Calculated properties

1. plutonium oxyfluoride (space group No. 129), N incorporated on the O sublattice, 1 in 8: HISS cell spin magnetic moment 39 Bohr magnetons, maximum spin magnetic moment on a single atom 4.365 Bohr magnetons
2. Sr4SnO6 (space group No. 167), Bi incorporated on the Sn sublattice, 1 in 4: HLE17 cell spin magnetic moment 0.999 Bohr magnetons, maximum spin magnetic moment on a single atom 0.131 Bohr magnetons